- YCu4Si3 [P4/mmm]: r²SCAN bulk modulus K 127 GPa
- La8Hf15Ir16Pt [P-4m2]: r²SCAN shear modulus G 25 GPa, Young's modulus of elasticity 71 GPa
- Ca2Mo3O8 [P-1]: r2SCAN+U average volume per atom 13.4 A^3/atom
- TiIn(1 0 1) slab [P4/mmm]: PET-MAD E_ads(H2O, molecular) (MLIP energies and geometries) -0.81 eV